DFT results

With r2SCAN, we obtain for an O atom (bonded to 2 In and 1 Ga; 3.53 Å from the defect) at an O vacancy holding one H (charge +1; as H on metal; the missing O was bonded to 2 In and 1 Ga; nearest metals Ga at 1.9 Å, In at 2.1 Å, In at 2.7 Å, In at 3.5 Å and In at 3.6 Å) in amorphous-phase InGaZnO4 (remark: such values missed their lab check; a learned potential made the glass) a quadrupole coupling C_Q of ¹⁷O of 5.38 MHz and a field-gradient asymmetry η of 0.30.
With r²SCAN+rVV10 + transition-state theory with a kT/h prefactor, we obtain for O vacancy near the amorphous HfO2/amorphous In3GaZn2O8 interface (6.3 Å into the amorphous In3GaZn2O8 from interface 2, total charge 0, reaction: the O vacancy + H2 → 2 H on its cations) (remark: one path at one site in one model; may include a change elsewhere in the stack; not checked against measurements) a log10 of the zero-point-corrected forward rate per second (at 125 °C) of 5.0, a log10 of the zero-point-corrected forward rate per second (at 400 °C) of 8.5, a log10 of the zero-point-corrected reverse rate per second (at 125 °C) of 0.8 and a log10 of the zero-point-corrected reverse rate per second (at 400 °C) of 6.0.